Computed values

1. N(CH3)2(a) → CH3NCH2(a) + H(a) on the Al-terminated (001) face of θ-CuAl2: harmonic transition-state theory on optB88-vdW//rev-vdW-DF2 (remark: the same calculation in rev-vdW-DF2 missed its lab check on barriers; the barrier may be too low, as DFT didn't follow the whole path) log10(kf/s⁻¹) at 200 °C 4.7, log10(kf/s⁻¹) at 300 °C 6.2, log10(kf/s⁻¹) at 400 °C 7.3, log10 of the site-normalized backward rate constant in s⁻¹ at unit coverages, 300 °C 3.0